DFT results

Q: What does PBE give for Sn2HfTiO6 (Pmm2) (using the Pb2HfTiO6 cell parameters)?
A: The mean NN distance is 2.021 angstrom and the average nearest-neighbor distance at the 8-coordinate Sn site is 2.681 angstrom.

Q: What does r2SCAN+D3(BJ) give for Ti3C2Ge (P63/mmc)?
A: The mean atomic volume is 12.1 Å³ per atom.

Q: What does PBEsol give for delafossite copper indium oxide (R-3m) (biaxially strained by +0.75% in the (11-20) plane)?
A: The lowest q = 0 optical phonon frequency ν_opt (minus sign if imaginary) is 125.1 cm-1.

Q: What does PBEsol give for Ag2TeO3 (C2/m) (-1% uniaxial strain along [100])?
A: The conduction-band effective mass is 1.05 m0.